Compound & Symmetry & Case & Theory & Result \\
\hline
GdCuO2 & P63/mmc & at 4.5 GPa & HSE06+SOC & maximum local spin moment 6.790 μB; largest absolute orbital contribution to an atom's magnetic moment 0.012 μB \\
ZnPtNi2N & P4/mmm & - & HSE06 & density of states N(E) averaged over approximately E_F ± 0.4 eV 0.283 states/eV per atom \\